Simulation summary

compound  space group  theory  result
Ca2NiSn6 intermetallic  No. 38  r²SCAN  reflectance (450 nm) 53 %; reflectance (550 nm) 57 %; reflectance (633 nm) 59 %; reflectance (650 nm) 59 %
C4H5N2O3P  No. 14  r²SCAN+rVV10  electrons per atom (filled shells, C 2p) 2.8; band centre from the valence band top (filled shells, C 2p) -5.20 eV; electrons per atom (filled shells, H 1s) 0.6; band centre from the valence band top (filled shells, H 1s) -6.43 eV; electrons per atom (filled shells, P 3p) 1.4; band centre from the valence band top (filled shells, P 3p) -5.98 eV